First-principles data

Compound; Symmetry; Case; Method; Remark; Binding energy to the dislocation (positive if they attract, Fermi level at mid-gap, charge -1 at the core and +1 in the bulk) [eV]
Si (silicon); Fd-3m, #227; boron interstitial at the extrinsic Frank partial, Burgers vector 1/3⟨111⟩, line along ⟨110⟩, fault plane (111), core structure: 5/7 ring, with every atom fourfold, one defect per 15.4 Å of line; dielectric-dependent r2SCAN hybrid on r2SCAN geometries; the same calculation in r2SCAN missed its lab check; 2.32